* zirconium disilicide [Cmcm]: PBEsol + non-self-consistent spin-orbit coupling on rescaled r2SCAN geometries Fermi-level density of states D(EF) of the bulk crystal 0.218 states/(eV atom)